* amorphous In-Zn oxide (In:Zn = 2:1), O atom (bonded to 3 In and 1 Zn; 2.79 Å from the defect) at interstitial H (charge -1; as H on metal; nearest metals In at 1.8 Å, In at 1.9 Å, Zn at 2.9 Å, In at 3.0 Å and Zn at 3.4 Å): DFT-r2SCAN (remark: not checked against measurements; a learned potential made the glass; usually not the lowest form at this charge; without the cell's charged background, about 0.2 eV higher per unit of positive charge; with the core hole its sign may differ) initial-state O 1s binding-energy shift (relative to its element's mean in the defect-free film) 0.47 eV, initial-state O 1s binding-energy shift (relative to the same atom without the defect) -0.25 eV
* In-Ga-O in the amorphous phase (In:Ga at. ratio 3:1), O atom (bonded to 2 In and 2 Ga at 1.88 to 2.19 Å), defect-free, quenched sample 4: DFT-r2SCAN (remark: such values missed their lab check; a learned potential made the glass) quadrupole coupling C_Q of ¹⁷O -2.70 MHz, field-gradient asymmetry η 0.88
* rearranged amorphous SiO2 with free OH groups after adsorption of 5.5 HCl/nm², reaction HCl(g) → HCl(surface, split or whole), 1.45 nm² cell: rev-vdW-DF2//r²SCAN+rVV10 (remark: not checked against measurements; a rebuilt layer, which a real surface needn't reach; its edge-sharing tetrahedra may be unusually reactive; one patch of a glass that a learned potential made) mean reaction energy (from zero up to this coverage) -0.72 eV, mean reaction energy (from 4.1 per nm² up to this coverage) -0.45 eV
* Ge(100)-2×1 with both atoms of every dimer capped by a single H, reaction Ge-H* + HfCl4 → Ge-HfCl3* + HCl (ligand exchange on a hydrogen-ended surface), 1.28 nm² cell: transition-state theory on rev-vdW-DF2//r²SCAN+rVV10 (remark: not checked against measurements; the products lie above the transition state) log10 of the rate constant of crossing the barrier in s⁻¹ (from the adsorbed state, 300 °C) 1.2, log10 of the rate constant of crossing the barrier in s⁻¹ (from the adsorbed state, 400 °C) 2.9
* silicon oxycarbide (amorphous, 9 at% C, 0 at% H, model formula Si42C10O64), one CH4 molecule, at one cell's lowest site, centred 3.34 Å from the nearest atom of the undisturbed glass, closest contact H to O 2.77 Å, at rest: r²SCAN+rVV10 (remark: the glass is a bond-switching model) harmonic wavenumber of the guest with the glass held still (13th highest mode) 70 cm-1
* gas-phase dissociative ionization e⁻ + ZnCl(OPh) → ZnCl + OPh⁺ + 2 e⁻: PBE0-D3(BJ)//ωB97X-D3(BJ) (remark: not checked against measurements) thermochemical threshold energy at 0 K 11.45 eV
* a-Al2O3 (7.2 OH/nm²), reaction [CHO2]* + Mo(CO)6 → [CHO2]Mo(CO)5* + CO at a full inhibitor layer of HCOOH (bound by HCOOH + OH* → CHO2* + H2O; 4.5 per nm²), less one molecule per cell,, 1.11 nm² cell: HSE06-D3(BJ)//r²SCAN+rVV10 (remark: not checked against measurements; an unconfirmed saddle; one patch of a glass that a learned potential made; the slab has a lower form) transition-state energy (relative to the separated reactants) 0.68 eV, activation barrier (from the adsorbed state) 1.41 eV
* the gas-phase dissociative ionization e⁻ + SiH2(NEt2) → SiH2 + NEt2⁺ (rearranged) + 2 e⁻: PBE0-D3(BJ)//ωB97X-D3(BJ) (remark: not checked against measurements) thermochemical threshold energy at 0 K 8.19 eV